DFT results

At the DFT (r2SCAN) level, Y2PdPt (Pmc21) shows a heat of formation of -1.15 eV atom⁻¹.
At the r2SCAN+rVV10 level, Na2LiTaS4 (P-42m) shows a heat of formation of -1.25 eV atom⁻¹.
According to DFT (r2SCAN), MgMnPdPt (I-4m2) has a heat of formation of -0.72 eV atom⁻¹.
At the r2SCAN+rVV10 level, YFe (P63/mmc, No. 194) shows a heat of formation of 0.15 eV atom⁻¹.